DFT results

formula  space group  case  method  remark  result
tungstenite (WS2)  P6_3/mmc, #194  substitutional Zn impurity at the W site (Zn_{W}), in the growth limit that most favours this defect  r²SCAN+rVV10 with HSE06 band edges  further charges may be stable  energy of defect formation with the Fermi level at the gap centre 3.84 eV
alpha-Ga4GeO8  C2/m  (20-1) surface, ending in O over Ga  r²SCAN  -  surface energy 0.91 J/m^2
HfV2O6(001) surface  C2/m, #12  top layer O, then V  r²SCAN+U  -  outward relaxation of surface O atoms relative to the slab center 0.06 Å
tetragonal SrHfO3  -  Hf vacancy defect (v_{Hf})  r²SCAN with HSE06 band edges  The perfect crystal gains by a distortion that a defect or a carrier set off in another calculation, so it is probably unstable at 0 K, and these numbers are for the undistorted form  N_unpaired (q = +4) 0.00; N_unpaired (q = +3) 1; N_unpaired (q = 0) 0.00; N_unpaired (q = -4) 0.00